tetragonal ZrNbSr2O6 (P4/mmm, no. 123); GGA-PBEsol; mean density of states in a window of roughly ±0.2 eV centred on E_F 0.211 states/eV per atom
rhombohedral FeMgO3 (R-3, no. 148), -1% uniaxial strain parallel to [0001]; DFT-LDA; mean density of states in a window of roughly ±0.2 eV centred on E_F 0.547 states/eV per atom; spin polarisation in the vicinity of the Fermi level -99.99 %; maximum local spin moment 1.656 μB
orthorhombic WZrSi2 (Pmmm, no. 47), at 3 GPa; GGA-PBEsol; mean density of states in a window of roughly ±0.2 eV centred on E_F 0.551 states/eV per atom; average Fermi velocity 5.455 10⁵ m/s
trigonal Cu3VTi2 (P3m1, no. 156), at 15 GPa; RPBE; mean density of states in a window of roughly ±0.2 eV centred on E_F 0.827 states/eV per atom